Calculated properties

At the HSE06 on r²SCAN geometries level, an O atom (neighbours Zn at 1.95 Å (which has 4 O), Zn at 1.99 Å (5 O), In at 2.04 Å (5 O); 4.35 Å from the defect) at an O vacancy (charge +1; the missing O was bonded to 3 In and 1 Ga; nearest metals Ga at 2.2 Å, In at 2.3 Å, In at 2.4 Å, In at 2.8 Å and In at 3.0 Å) in amorphous InGaZnO4 of low density (5.53 g/cm³) (remark: a learned potential made the glass; this form is never the stable one in HSE06) shows a net s spin on the atom (in its PAW sphere) of 0.004 electrons and a net p spin on the atom (in its PAW sphere) of 0.078 electrons.

At the DFT (r2SCAN) level, a Zn atom (neighbours O at 2.03, 2.03, 2.04 and 2.09 Å; nearest metal Zn at 3.14 Å; 4.59 Å from the defect) at an O vacancy (charge +1; the missing O was bonded to 2 In and 1 Ga; nearest metals Ga at 1.8 Å, In at 2.0 Å, In at 2.9 Å, In at 3.3 Å and Zn at 3.3 Å) in amorphous mixed oxide of indium, gallium and zinc in the atomic proportions 3:1:1 (remark: a learned potential made the glass; this form is never the stable one in HSE06) shows a net s spin on the atom (in its PAW sphere) of 0.009 electrons, a net p spin on the atom (in its PAW sphere) of 0.006 electrons and a net d spin on the atom (in its PAW sphere) of 0.002 electrons.

According to LAK on r²SCAN geometries, an O atom (neighbours Ga at 1.91 Å (which has 3 O), Ga at 1.92 Å (4 O), Ga at 1.92 Å (4 O), Zn at 2.36 Å (4 O); 3.17 Å from the defect) at an O vacancy (charge +1; the missing O was bonded to 2 Ga and 1 Zn; nearest metals Zn at 1.6 Å, Ga at 1.7 Å, Ga at 2.7 Å, Ga at 3.2 Å and Ga at 3.5 Å) in Ga-Zn-O in the amorphous phase (Ga:Zn at. ratio 2:1) (remark: a learned potential made the glass; this form is never the stable one in HSE06) has a net s spin on the atom (in its PAW sphere) of 0.004 electrons and a net p spin on the atom (in its PAW sphere) of 0.061 electrons.

According to HSE06 on r²SCAN geometries, an In atom (neighbours O at 2.08, 2.12, 2.16, 2.16 and 2.22 Å; nearest metal Zn at 3.03 Å; 3.17 Å from the defect) at interstitial H (charge 0; as H on metal; nearest metals Zn at 1.7 Å, In at 2.0 Å, Zn at 3.1 Å, In at 3.2 Å and Ga at 3.3 Å) in amorphous mixed oxide of indium, gallium and zinc in the atomic proportions 2:1:2 (remark: a learned potential made the glass; the structure isn't a minimum in HSE06; this form is never the stable one in HSE06) has a net s spin on the atom (in its PAW sphere) of -0.002 electrons, a net p spin on the atom (in its PAW sphere) of -0.002 electrons and a net d spin on the atom (in its PAW sphere) of 0.000 electrons.

According to DFT (r2SCAN), a Ga atom (neighbours O at 1.81, 1.82, 1.89 and 1.93 Å; nearest metal Ga at 2.98 Å; 4.7 Å from the defect) at an O vacancy (charge +1; the missing O was bonded to 2 Ga and 1 Zn; nearest metals Ga at 1.8 Å, Ga at 1.9 Å, Zn at 2.7 Å, Ga at 3.5 Å and Zn at 3.6 Å) in amorphous mixed oxide of indium, gallium and zinc in the atomic proportions 1:3:2 (remark: a learned potential made the glass; this form is never the stable one in HSE06) has a net s spin on the atom (in its PAW sphere) of 0.001 electrons, a net p spin on the atom (in its PAW sphere) of 0.002 electrons and a net d spin on the atom (in its PAW sphere) of 0.001 electrons.

At the LAK on r²SCAN geometries level, an H atom (neighbours Zn at 1.84 Å (which has 4 O), In at 2.00 Å (4 O); nearest O at 2.60 and 2.72 Å) at an O vacancy holding one H (charge 0; as H on metal; the missing O was bonded to 2 In and 1 Zn; nearest metals In at 2.3 Å, Zn at 2.5 Å, Zn at 2.6 Å, In at 2.7 Å and In at 2.8 Å) in In-Zn-O in the amorphous phase (In:Zn at. ratio 1:5) (remark: a learned potential made the glass; the structure isn't a minimum in HSE06; this form is never the stable one in HSE06) shows a net s spin on the atom (in its PAW sphere) of 0.017 electrons.

At the HSE06 on r²SCAN geometries level, an In atom (neighbours O at 2.10, 2.13, 2.16, 2.17 and 2.37 Å; nearest metal Zn at 3.14 Å; 4.16 Å from the defect) at an O vacancy (charge +1; the missing O was bonded to 3 In and 1 Zn; nearest metals Zn at 1.8 Å, In at 2.1 Å, In at 2.2 Å, In at 2.8 Å and Zn at 3.0 Å) in amorphous In-Ga-Zn oxide (In:Ga:Zn = 5:1:3) (remark: a learned potential made the glass; it may ionize in a larger cell; this form is never the stable one in HSE06) shows a net s spin on the atom (in its PAW sphere) of 0.006 electrons, a net p spin on the atom (in its PAW sphere) of 0.002 electrons and a net d spin on the atom (in its PAW sphere) of 0.000 electrons.

At the HSE06 on r²SCAN geometries level, an In atom (neighbours O at 2.05, 2.09, 2.12, 2.21 and 2.36 Å; nearest metal Ga at 3.34 Å; 2.26 Å from the defect) at an O vacancy (charge +1; the missing O was bonded to 3 In; nearest metals In at 1.9 Å, In at 2.2 Å, In at 2.3 Å, Ga at 3.0 Å and Zn at 3.1 Å) in amorphous mixed oxide of indium, gallium and zinc in the atomic proportions 4:2:3 (remark: a learned potential made the glass; it may ionize in a larger cell; this form is never the stable one in HSE06) shows a net s spin on the atom (in its PAW sphere) of 0.012 electrons, a net p spin on the atom (in its PAW sphere) of 0.011 electrons and a net d spin on the atom (in its PAW sphere) of 0.005 electrons.